Calculated properties

formula	symmetry	case	theory	remark	mean electron mass [m_e]	expt.
Al3As2Sb	P3m1	-	r2SCAN+rVV10	-	0.33	-
ordered W0.75Mo0.25Se2	P-6m2	at 2 GPa	PBE+D3(BJ)	-	0.45	-
AlBiO3	R3m	-0.75% uniaxial strain along [11-20]	PBE	-	0.31	-
ordered Ga0.75Al0.25N	Pm	+3% shear strain between [010] and [001]	PBEsol	-	0.21	-
Mg3SSe5Zn3	P3m1	-	RPBE	-	0.18	-
ordered SnS0.6Se0.4	Imm2	-	PBE	doubtful	0.14	-
ordered Ba0.5Sr0.5ZrO3	Fm-3m	at 16 GPa	PBE	-	0.47	-
ScZnAlO4	R3m	-1.5% biaxial strain in the (0001) plane	LDA	-	0.43	-
ordered GaTe0.5Se0.5	P3m1	-	PBE+D3(BJ)	doubtful: the gap is so narrow that the bands may be inverted	0.07	-
MnI2 (manganese(II) iodide)	-	sheet, +2% uniaxial strain along a shortest lattice vector, other dimensions held	PBE	doubtful	1.00	-
GeO5W	I4mm	-	PBE	-	1.14	-
LiNa5S6	Amm2	-0.75% biaxial strain in the (001) plane	PBE	-	0.36	-
ordered K1.5Na0.5WO3	P-3	-	MS2	doubtful	4.41	-
ordered W0.75Mo0.25S2	P-6m2	-	GFN1-xTB (tight binding)	doubtful: it relaxed to a cell whose proportions differ from the given one's by over 8%	0.89	-
Mg2CdZn2O5	R3m	-	mBJ	-	0.48	-
SiO2 (silica)	C2/c	-1.6% biaxial strain in the (010) plane	AM05	-	0.56	SiO2 (amorphous): electron mass = 0.5 m_e (film, tunnelling effective mass, thermally grown thin oxide, Fowler-Nordheim tunnelling)
LaLuTaNbO8	P2	-1% biaxial strain in the (010) plane	PBEsol	-	2.21	-
Sr2HfSnO6	Fm-3m	-	PBEsol	-	0.35	-
ordered Y3Sc0.5Al0.5N4	C2/m	-	mBJ	doubtful	0.32	-
ordered Hf0.25Ti0.75O2	Cm	at 10 GPa	PBE	-	2.25	-
ordered W0.75Mo0.25O3	I4mm	+0.75% biaxial strain in the (100) plane	PBE	doubtful: the gap is so narrow that the bands may be inverted	0.22	-
ordered Mg0.5Zn0.5Se0.5Te0.5	Pmm2	+1% biaxial strain in the (001) plane	WC	-	0.13	-
YB3O6	Ibam	-	PBEsol	-	0.87	-
HfSiC2	P3m1	-0.5% biaxial strain in the (11-20) plane	PBE	-	0.58	-
Li2TaSbO6	C2/m	-	LDA	-	0.61	-
ordered Al0.5Ga1.5O3	R3	-2% biaxial strain in the (0001) plane	PBE	-	0.28	-
Li2Sr6SbAsO12	R-3	-0.8% biaxial strain in the (11-20) plane	r²SCAN	-	0.46	-
HfO8SiTi2	Pm	+3% uniaxial strain along [010]	LDA	doubtful: the differences between the cells may be largely numerical noise or rounding	1.15	-
Li2SnF6 (lithium hexafluorostannate)	P-31m	+1% uniaxial strain along [11-20]	r²SCAN	-	0.79	-
Al2Ga3InN6	Pm	+2% uniaxial strain along [010], other dimensions held	PBEsol	-	0.17	-
ilmenite-type MnNiO3	-	+1.5% uniaxial strain along [1-100]	PBE	not the ground state; doubtful: the gap is so narrow that the bands may be inverted	2.32	-
Ge2O6ScTa	Fm-3m	at 3 GPa	TPSS	-	0.28	-